At the r²SCAN+rVV10 level, KNaSb2Se4 (P1) shows a density of 4.25 g/cm³, an energy above the lowest-energy combination of other phases of 36 meV per atom and a cohesive energy per atom of 3.05 eV/atom.
At the r²SCAN+rVV10 level, Na2PrAsSeS3 (No. 4) shows a density of 3.76 g/cm³ and an energy above the lowest-energy combination of other phases of 48 meV per atom.
At the r2SCAN level, Al2H3F3 (No. 1) shows a density of 2.40 g/cm³, an energy above the lowest-energy combination of other phases of 38 meV per atom and a cohesive energy per atom of 4.03 eV/atom.
According to r²SCAN+U+rVV10, Co3Si4O10Cl2 (No. 2) has a density of 3.77 g/cm³.
According to r2SCAN, OsIr3Al4 (No. 229) has a density of 13.57 g/cm³, an energy above the lowest-energy combination of other phases of -12 meV per atom, a cohesive energy per atom of 6.43 eV/atom and a D(EF) of 0.14 per eV per atom.
According to r²SCAN+U, Cu3O2 (No. 65) has a density of 4.74 g/cm³ and an energy above the lowest-energy combination of other phases of 55 meV per atom.
At the r2SCAN level, gallium nitride (GaN) (No. 186) shows a density of 4.13 g/cm³, an energy above the lowest-energy combination of other phases of 499 meV per atom and a cohesive energy per atom of 3.97 eV/atom. Measurements on GaN (wurtzite, P63mc) find a cohesive energy of 203 kcal/mol. Measurements on GaN (zincblende, wurtzite) find a density of 6.1 g/cm³ (300 K).
At the r²SCAN+rVV10 level, Ag2Pb2Te2S (No. 166) shows a density of 7.97 g/cm³, an energy above the lowest-energy combination of other phases of 30 meV per atom and a cohesive energy per atom of 3.28 eV/atom.
At the r2SCAN level, Rb22Ca5O16 (Pm) shows a density of 3.87 g/cm³, an energy above the lowest-energy combination of other phases of 48 meV per atom and a cohesive energy per atom of 3.20 eV/atom.
At the r2SCAN level, Mg2Si (R-3) shows a density of 1.76 g/cm³, an energy above the lowest-energy combination of other phases of 211 meV per atom, a cohesive energy per atom of 2.69 eV/atom and a D(EF) of 0.44 per eV per atom. As measured, Mg2Si (fluorite, Fm-3m) has a density of 1.95 g/cm³ (calculated from lattice constant).
At the r2SCAN level, cubic calcium titanate (No. 221) shows a density of 3.95 g/cm³, an energy above the lowest-energy combination of other phases of 66 meV per atom and a cohesive energy per atom of 6.44 eV/atom. Measurements on CaTiO3 (perovskite, Pnma) find a density of 4 g/cm³ (specific gravity).
According to r2SCAN, MnCo4 (No. 166) has a density of 8.46 g/cm³, an energy above the lowest-energy combination of other phases of 20 meV per atom, a cohesive energy per atom of 4.51 eV/atom and a D(EF) of 0.73 per eV per atom.
According to r²SCAN+rVV10, Ca3NdTbTe2Se3 (R3m) has a density of 5.50 g/cm³, an energy above the lowest-energy combination of other phases of 15 meV per atom and a D(EF) of 0.19 per eV per atom.
According to r²SCAN+rVV10, Pd2Te3 (R-3m) has a density of 8.39 g/cm³, an energy above the lowest-energy combination of other phases of 21 meV per atom, a cohesive energy per atom of 3.62 eV/atom and a D(EF) of 0.35 per eV per atom.
At the r2SCAN level, Rh3AlBi2 (No. 189) shows a density of 10.39 g/cm³, an energy above the lowest-energy combination of other phases of 353 meV per atom, a cohesive energy per atom of 4.23 eV/atom and a D(EF) of 0.38 per eV per atom.
According to r²SCAN+rVV10, La4GaTe3 (No. 13) has a density of 6.25 g/cm³, an energy above the lowest-energy combination of other phases of 9 meV per atom, a cohesive energy per atom of 4.99 eV/atom and a D(EF) of 0.38 per eV per atom.